Calculated properties

compound; symmetry; system; theory; remark; result
aqueous cleavage of the Si-O bond of Si(OH)3-OB(OH)3⁻ (a cluster model of borosilicate glass) by HF with HCl; -; microsolvated by 3 additional H2O, c(preassociated etchant) = 1 mol/L, associative path; ωB97M-V/SMD//B3LYP-D4; this method missed its lab check; "gas-phase electronic part of the Gibbs energy barrier at 25 °C 11.1 kJ/mol; continuum solvation part of the Gibbs energy barrier at 25 °C 21.1 kJ/mol; zero-point part of the Gibbs energy barrier at 25 °C 3.3 kJ/mol; thermal enthalpy part of the Gibbs energy barrier at 25 °C -2.5 kJ/mol; entropic (-TΔS) part of the Gibbs energy barrier at 25 °C 7.2 kJ/mol"
WSi2; -; step edge parallel to [1-11] between (110) terraces, C11b-type, bulk-terminated one-layer-high step, vicinal (4 3 -1), terrace width 13.7 Å, third most stable edge termination in PBEsol at mid-range chemical potentials, lowest-CN atom W (CN = 5), Si-deficient by 1 atom per step period; RPBE on rescaled PBEsol geometries; such dipoles came out smaller than the few measured ones; step dipole moment per period (positive if it lowers the work function) 0.380 D
reaction WH2Cp2(g) + 20 N2O(g) → W(s) + 10 CO2(g) + 6 H2(g) + 20 N2(g); -; -; RPBE//rev-vdW-DF2; this method missed its lab check, putting depositions too far uphill; "electronic reaction energy -48.42 eV; reaction free energy with each gas at 1 bar (200 °C) -60.26 eV; reaction free energy with each gas at 1 bar (300 °C) -62.36 eV; reaction free energy with each gas at 1 bar (400 °C) -64.51 eV"
β-Ga2O3; -; C(O)-C(O) complex, charge +1, spin 1/2, on the O site with 3 Ga at a mean 1.91 Å and the O site with 3 Ga at a mean 1.91 Å, about Ci symmetry, nucleus: C with 1 C at 1.30 Å and 2 Ga at 1.97 to 2.13 Å, part of the defect and with the most spin, mean of 2 alike; PBEsol on HSE06 geometries; -; "isotropic ¹³C hyperfine coupling a 5.19 MHz; axial ¹³C hyperfine coupling b (A∥ = a + 2b) 21.3 MHz; net spin on the atom (in its Voronoi cell) 0.219 electrons"
rutile GeO2; P4_2/mnm; point defect Ag(Ge), total magnetic moment 0 μB for q = +1 and 1 μB for q = 0, metastable configuration at q = +1; r2SCAN + one-dimensional multiphonon theory with HSE06 coupling; "other routes probably dominate; such values missed their lab check badly, and real capture can be far faster"; direct multiphonon capture cross-section at 300 K (hole capture at charge 0) 1.5e-23 cm²
the reaction Ir(MeCp)* + O* → Ir(cyclo[C(CH2)CHCHCHCH])* + OH* on Ir(100); -; -; RPBE//rev-vdW-DF2; -; activation barrier from the separately adsorbed reactants 1.14 eV
bare (111)-oriented Rh; -; "band of the bend of CH bonded to two C and Rh (mixed with the C-C stretch of CH bonded to two C and Rh; the highest in wavenumber of 6 such; 2 modes per cell) at the reacting site after the step RuCp2 → Ru(C5H5)* + C5H5*, A_cell = 1.0 nm²"; rev-vdW-DF2; "not checked against measurements; the product may have lower forms"; infrared intensity (per cell, field normal to the surface) 0.0 km/mol
non-crystalline In2O3; -; "In atom (bonded to 6 O; 3.56 Å from the defect) at an O vacancy (charge +2; the missing O was bonded to 3 In; nearest metals In at 2.0 Å, In at 2.1 Å, In at 2.2 Å, In at 3.4 Å and In at 3.6 Å)"; HSE06 on r2SCAN geometries; "such values missed their lab check, which had only other elements; a learned potential made the glass"; quadrupole coupling C_Q of ¹¹⁵In -163 MHz
one F atom on free-standing monolayer 1H-MoS2 lacking two S atoms, one from each face and as near each other as possible; -; at the point of landing; RPBE-D3(0) on r2SCAN+rVV10 geometries; -; net spin moment 1 μB
monoclinic HfO2(001) on amorphous SiO2; -; "Hf atom (bonded to 6 O at 2.06 to 2.23 Å; 1.9 Å from the defect's centre; 1.5 Å into the monoclinic HfO2 from the interface) at an O vacancy (charge +1; spin moment 1 μB; 0.7 Å into the monoclinic HfO2 from the interface) in a stack"; PBEsol ΔSCF on HSE06 geometries; "atoms' shifts narrowly missed their lab check; one small model of the interface; the mean of any spin-split line; the frozen core made Hf's shifts 21% too large in test molecules"; core-level Hf 4f binding-energy shift (relative to the mean line inside the monoclinic HfO2 without the defect) 0.34 eV
wurtzite AlN; -; Be(Al)-V(N) complex, charge -1, spin 1/2, about Cs symmetry, nucleus: N with 4 Al at 1.86 to 1.94 Å, 4.78 Å from the atom with the most spin, mean of 2 alike; DD-PBE0 on HSE06 geometries; -; "isotropic ¹⁴N hyperfine coupling a 25.4 MHz; axial ¹⁴N hyperfine coupling b (A∥ = a + 2b) 1.94 MHz; net spin on the atom (in its Voronoi cell) 0.050 electrons"
decomposition of SiH2Cl2* to SiHCl2* + H* over Ni/Si-terminated NiSi(111) in the presence of coadsorbed PF3 (2.6 nm⁻²); -; lateral cell area: 1.16 nm²; rev-vdW-DF2; "this method missed its lab check on clean surfaces' barriers; the barrier may be too high, as the path starts above the reactants' lowest state; the layer rearranges into a higher form than its reference, and a lower one may exist; it binds differently on the clean surface"; energy of the transition state less that on the clean surface, both relative to the gas 0.53 eV
amorphous ternary oxide containing indium and zinc in a mole ratio of 1 to 1; -; O atom (neighbours In at 2.12 Å (which has 6 O), In at 2.18 Å (6 O), In at 2.27 Å (6 O), In at 2.45 Å (6 O)), no defects, quench #5; DFT (r2SCAN); "not checked against measurements; a learned potential made the glass"; initial-state O 1s binding-energy shift (relative to its element's mean in the defect-free film) 0.31 eV
adsorbate-free β-Si3N4(0001); -; "O atom (bonded to C, and to Si of the surface; one of 2 alike) of intact adsorbed Mo(CO)6, θ = 0.67 nm⁻²"; r2SCAN on r2SCAN+rVV10 geometries; "the surface is metastable, as it has a lower form; at best metastable, as a reacted form is lower"; "Bader charge of O (ground state) -1.39 e; Bader charge of O (with the core hole, counting its charge) -0.81 e; adsorbate's gain of Bader electrons with the core hole (which overstates the charge transfer) 0.35"
SiO2/Si(001) (model 3); -; Si dangling bond (backed by three Si, a centre of the Pb family) near the interface, 0.9 Å into the Si from interface 1, total charge 0, reaction: Si-H + H2O → Si-OH + H2; HISS; "one path at one site in one model; not checked against measurements"; "energy of the transition state relative to the neutral passivated site alone and H2O in the gas 1.68 eV; energy of the final state relative to the neutral passivated site alone and H2O in the gas -0.26 eV"
Ti_1 on clean TaC(100); -; -; r2SCAN+rVV10; "this method missed its lab check on barriers; a lower route may have been missed; functionals disagree on its spin"; hopping diffusion barrier in the easiest direction 0.321 eV
V_C near the interface of SiO2 on polar 4H-SiC surfaces (interface model 3); -; 6.4 Å into the 4H-SiC from interface 1, the Si face, (0001), of 4H-SiC against SiO2, at a site bonded to 4 Si, Fermi level at the VBM of 4H-SiC, against graphite; HISS; "one site in one model; not checked against measurements"; "formation energy (charge +2) 1.35 eV; formation energy (charge +1) 3.21 eV; formation energy (charge 0) 5.18 eV; formation energy (charge -1) 8.30 eV; formation energy (charge -2) 11.60 eV"
a-In–Ga–Zn–O with cation ratio In:Ga:Zn = 1:3:6; -; "O atom (bonded to 1 Ga and 2 Zn; 2.46 Å from the defect) at an O vacancy holding one H (charge -1; as H on metal; the missing O was bonded to 1 In, 1 Ga and 2 Zn; nearest metals Zn at 1.5 Å, Ga at 1.7 Å, Zn at 2.0 Å, In at 2.6 Å and Ga at 3.5 Å)"; DFT (r2SCAN); "such values missed their lab check; a learned potential made the glass; metals trap two of the electrons, and in HSE06 such forms are almost never as stable as charge +1"; "quadrupole coupling C_Q of ¹⁷O 6.05 MHz; field-gradient asymmetry η 0.34"
Si(111), with one OH on each top Si atom; -; one impact of a neutral 25 eV Ar atom, incident along the normal, aimed at a point 0.1 Å from the highest Si atom, on a line that passes 0.70 Å from H 2.1 Å above the top and 0.18 Å from O 1.7 Å above the top, slab at 0 K; r2SCAN molecular dynamics; "not checked against measurements; a longer run might end differently; one trajectory, not a mean"; "number of the slab's bonds left broken (between the atoms that remain, after relaxing) 6; number of new bonds in the slab (between the atoms that remain, after relaxing) 9"
Si–O bond cleavage in Si(OH)F2-OSi(OH)3 (a cluster model of SiO2) by H2F3⁻ in aqueous solution; -; 3 added explicit waters, c(etchant) = 1 mol/L, along the associative path; ωB97M-V/C-PCM//B3LYP-D4; "this method missed its lab check; the change with temperature is unreliable"; log10 of the Eyring rate per bond in s⁻¹ (80 °C, 1 mol/L of etchant) 7.3
orthorhombic Sb2Se3; Pnma; point defect Cu(Sb), 4c Wyckoff site, 5 Se neighbors, mean distance 2.84 Å; r2SCAN+rVV10; "the spin is unsure; this charge state isn't settled"; local moment on the Cu atom (charge -1, in its PAW sphere) 0.30 μB
the reaction Cu(CH3CH(CH2)CH3)* → Cu* + CH3CH(CH2)CH3* on Al/Cu-terminated η2-CuAl(001) (axes b < c < a); -; -; rev-vdW-DF2; this method missed its lab check; activation barrier from the adsorbed reactant 0.70 eV
Q³ α-cristobalite SiO2(101) surface (4.9 SiOH nm⁻²); -; "band of the Si-O stretch of OH bonded to Si (mixed with the bend of OH bonded to Si; motion of the slab's own bonds; the lower in wavenumber of 2 such; one mode per cell) at the reacting site after the step O-HfCl3* + H2O2 → O-HfCl2(OOH)* + HCl (earlier: HfCl4 binds at O-H and loses Cl as HCl), A_cell = 1.6 nm²"; r2SCAN+rVV10; "such values missed their lab check in r2SCAN+rVV10; the product may have lower forms"; harmonic wavenumber 907 cm-1
hydroxylated h-La2O3(0001) with 10.0 OH nm⁻²; -; "N atom (in C12H29N3Ta; bonded to C and Ta; accepting an H bond from O) of the adsorbed product of the step O-H* + Ta(NtBu)(NEt2)3 → O-Ta(NtBu)(NEt2)2* + HNEt2, θ = 0.83 nm⁻²"; r2SCAN ΔSCF on r2SCAN+rVV10 geometries; "not checked against measurements; one of several forms of this termination; the surface is metastable, as it has a lower form; the product may have lower forms; a little less sure, as it converged slowly"; "core-level N 1s binding-energy shift (relative to N bonded to C and Ta in gaseous Ta(NtBu)(NEt2)3) -1.87 eV; final-state (screening) part of the N 1s shift (relative to N bonded to C and Ta in gaseous Ta(NtBu)(NEt2)3) -0.89 eV"
IrCl3 adsorbed on Si-terminated IrSi(011) (b < a < c) precovered with 7.6 Cl nm⁻²; -; lateral cell area: 1.57 nm²; RPBE//rev-vdW-DF2; "the same calculation in rev-vdW-DF2 missed its lab check on clean surfaces; the layer rearranges into a higher form than its reference, and a lower one may exist; an adsorbed state may be short-lived"; adsorption energy (negative if bound) -0.20 eV
amorphous In-Ga oxide (In:Ga = 1:5); -; O atom (bonded to 1 In and 2 Ga at 1.84 to 2.09 Å), defect-free, quenched sample 6; r2SCAN with semicore states; "such values missed their lab check; a learned potential made the glass"; quadrupole coupling C_Q of ¹⁷O 5.84 MHz
gas-phase dissociation Al(EtCp)Me → AlMe + EtCp; -; -; CCSD(T)//ωB97X-D3(BJ); not checked against measurements; bond dissociation energy at 0 K 1.93 eV
TiSi2; Cmcm; He trapped at a vacancy of Si, the lowest of the inequivalent Si sites; r2SCAN+rVV10 on rescaled r2SCAN geometries; not checked against measurements; "log10 of the vacancies per host atom needed to trap half of the He (100 °C) -33.7; log10 of the vacancies per host atom needed to trap half of the He (400 °C) -19.2; log10 of the vacancies per host atom needed to trap half of the He (800 °C) -12.5"
[AsO3(H3SiO4)]²⁻ in aqueous solution; -; "tetrahedral, singlet, ligand bound by 1 O, protonated at O ×3; ligand, in any protonation state: silicate"; B3LYP-D4/C-PCM with 12 explicit outer waters; -; "mean bond length from As to the ligand's O 1.795 Å; mean bond length from As to oxo 1.686 Å; number of hydrogen bonds donated to the outer waters 2; number of hydrogen bonds accepted from the outer waters 10"
Al(111) (clean surface); -; ordered monolayer of the phosphonic acid C12H27O3P (R-PO(OH)2 → RPO3H* + ½ H2, R = dodecyl), Γ = 4.84 molecules nm⁻², 1/cell; BEEF-vdW on rev-vdW-DF2 geometries; "not checked against measurements; a thicker slab binds a little more weakly"; reaction energy per molecule (from the uncoated surface and the gas, negative if favourable) -2.72 eV
gaseous CoFCl; -; name: chlorofluorocobalt; binary-encounter-Bethe (BEB) theory on G0W0 levels//ωB97X-D3(BJ); not checked against measurements; "total electron-impact ionization cross section at 100 eV 7.49 Å²; total electron-impact ionization cross section at 200 eV 6.69 Å²; total electron-impact ionization cross section at 500 eV 4.42 Å²; total electron-impact ionization cross section at 1000 eV 2.83 Å²"
reaction CH3OH* → CH3* + OH* on Ru(10-15) precovered with 1.2 dmbd per nm²; -; 1.69 nm² cell, dmbd: 2,3-dimethylbutadiene; rev-vdW-DF2; this method missed its lab check on clean surfaces' barriers; "activation barrier from the adsorbed reactant 1.28 eV; reverse activation barrier from the separately adsorbed products 2.76 eV; energy of the transition state relative to the gas-phase reactant 0.33 eV"